Calculated properties

Crystal & Symmetry & System & Method & Remark & Result & expt. \\
\hline
ReRh2 & Cmcm & +2% biaxial strain in the (010) plane & DFT-PBEsol & - & electronic DOS in a window of about ±0.2 eV centered on the Fermi energy 0.670 states/eV per atom; energy difference ΔE with respect to the unstrained lattice 22.27 meV/atom; mean in-plane stress σ$_{∥}$ (positive = tensile) 12.47 GPa & - \\
monoclinic SbTeCl & C2/m & - & GW (G0W0@r²SCAN) & - & calculated band gap 0.96 eV & - \\
hexagonal Ti$_{3}$Ni$_{2}$Zn$_{3}$ & P$\bar{6}$2m & - & DFT (LDA) & doubtful: it includes the strain energy of another functional's geometry & formation energy -0.32 eV atom⁻¹ & - \\
tetragonal AgIn$_{3}$As$_{2}$S$_{2}$ & P$\bar{4}$m2 & at 3 GPa & rSCAN & - & cell volume per atom 25.2 Å3/atom & - \\
triclinic TaNb$_{3}$As$_{4}$P$_{4}$ & P1 & - & DFT-HSE06 & - & calculated band gap 0.00 eV & - \\
hexagonal MgSrCu$_{2}$ & P6$_{3}$/mmc & - & DFT-HSE06 & - & calculated band gap 0.00 eV & - \\
tetragonal CdPdAu$_{6}$ & I4/mmm & - & DFT-PBEsol & - & electronic DOS in a window of about ±0.2 eV centered on the Fermi energy 0.347 states/eV per atom & - \\
tetragonal Mg$_{2}$La$_{2}$Pd & I4/mmm & +3% biaxial strain in the (001) plane & DFT-HSE06 & - & calculated band gap 0.00 eV & - \\
tetragonal MgWRh$_{2}$ & P4/mmm & +4.5% biaxial strain in the (100) plane & DFT-r2SCAN & doubtful & mean Fermi speed 4.842 10⁵ m/s; energy difference ΔE with respect to the unstrained lattice 54.27 meV/atom & - \\
monoclinic La$_{2}$Y$_{2}$GePTe$_{2}$ & P2/m & - & DFT-HSE06 & - & cell volume per atom 29.2 Å3/atom & - \\
CoPtSi4 & P4/mmm & at 6 GPa & DFT-r2SCAN & - & electronic DOS in a window of about ±0.2 eV centered on the Fermi energy 0.207 states/eV per atom; directionally averaged bare plasma frequency 5.157 eV; in-plane Drude plasma frequency 5.350 eV; Drude plasma frequency for light polarized along c 4.747 eV; direction-averaged ρλ 16.39 10⁻¹⁶ Ω m²; ρ$_{0λ}$ within the basal plane 15.86 10⁻¹⁶ Ω m² & - \\
ZrAuCl6 & P-1 & - & MS-B86bl & - & calculated band gap 0.00 eV & - \\
tetragonal boron phosphide & P4$_{2}$/mnm & - & DFT-HSE06 & - & lowest Γ-point phonon frequency excluding acoustic modes (imaginary reported as negative) 101.7 cm-1 & - \\
triclinic Cd$_{3}$HgZn$_{2}$Se$_{6}$ & P1 & - & DFT-r2SCAN & - & hole effective mass (harmonic mean over directions) 0.209 m_0; highest zone-center phonon frequency of the computed cell 209.4 cm-1; mixing energy relative to Cd$_{2}$ZnSe$_{3}$ and Hg$_{2}$ZnSe$_{3}$ in the Imm2 structure 0.740 meV/atom & - \\
tetragonal CaZr$_{2}$Pt$_{2}$ & I4/mmm & - & r²SCAN+SOC & - & cell volume per atom 23.0 Å3/atom & - \\
LiTiPtIn & F-43m & - & DFT (LDA) & - & cell volume per atom 15.1 Å3/atom & - \\
PSF3 & Pmn21 & - & HSE06+D3 & doubtful: two programs disagree under rVV10 & cell volume per atom 19.8 Å3/atom & - \\
tetragonal K$_{2}$HgF$_{5}$ & P4/mmm & - & PET-MAD-S 1.6 (machine-learned potential) & - & lowest Γ-point phonon frequency excluding acoustic modes (imaginary reported as negative) -71.91 cm-1 & - \\
monoclinic ZrV$_{2}$S$_{5}$Se & Cm & - & r²SCAN+rVV10 & without LO-TO splitting & highest Γ-point phonon frequency 386 cm-1 & - \\
rhombohedral ZrHgTe$_{2}$ & R$\bar{3}$m & - & DFT-r2SCAN & - & electronic DOS in a window of about ±0.2 eV centered on the Fermi energy 0.160 states/eV per atom; mean Fermi speed 3.781 10⁵ m/s & - \\
triclinic SnHfSiGeO$_{7}$ & P1 & -1.2% uniaxial strain along [001] & DFT-r2SCAN & - & lowest Γ-point phonon frequency excluding acoustic modes (imaginary reported as negative) 68.07 cm-1; direction-averaged optical dielectric constant 3.970; polarization-averaged long-wavelength refractive index 1.992 & - \\
tetragonal Sc$_{2}$ZrTiAg$_{8}$ & I4/mmm & - & DFT-PBEsol & - & lowest Γ-point phonon frequency excluding acoustic modes (imaginary reported as negative) 31.36 cm-1 & - \\
KNaTa2O6 & Fm-3m & - & MACE-MPA-0 (machine-learned potential) & - & formation energy -2.80 eV atom⁻¹ & - \\
orthorhombic iron(III) antimonate & Cmmm & - & HISS & - & net magnetization 0.83 Bohr magnetons per atom & - \\
rock-salt lanthanum monoselenide & - & - & HSEsol & - & calculated band gap 0.00 eV & band gap = 0 eV (NaCl type, a metal, no gap) \\
tetragonal SrMg$_{2}$SnSi & I4mm & - & PET-OMAD-S (machine-learned potential) & - & C44 26.84 GPa; VRH Poisson's ratio 0.254; v$_{L}$ (polycrystal) 4.563 km/s; transverse wave speed c$_{T}$ in a polycrystalline solid 2.619 km/s; θ$_{D}$ from elastic constants 297.8 K & - \\
tetragonal ScZrGa & I4mm & on the lattice of ScZrAl & PET-OMat-S (machine-learned potential) & without LO-TO splitting & highest Γ-point phonon frequency 200 cm-1 & - \\
C38-type manganese aluminum germanide & - & +1% uniaxial strain along [001] & AM05 & - & net magnetization 0.72 Bohr magnetons per atom & unstrained MnAlGe (Cu2Sb type, P4/nmm): saturation moment per atom = 0.567 μB \\
trigonal BAl$_{3}$N$_{2}$P$_{2}$ & P3m1 & - & MS0 & - & electronic DOS in a window of about ±0.2 eV centered on the Fermi energy 0.077 states/eV per atom & - \\
YScAg2 & P4/mmm & on the lattice of YScCu2 & DFT-HSE06 & - & electronic DOS in a window of about ±0.2 eV centered on the Fermi energy 0.492 states/eV per atom; mean Fermi speed 6.168 10⁵ m/s & - \\
tetragonal NbV$_{2}$In & P4/mmm & - & HISS & - & cell volume per atom 16.2 Å3/atom & - \\
hexagonal zinc(II) selenide & P6$_{3}$/mmc & - & DFT-r2SCAN & - & electronic DOS in a window of about ±0.2 eV centered on the Fermi energy 0.073 states/eV per atom & - \\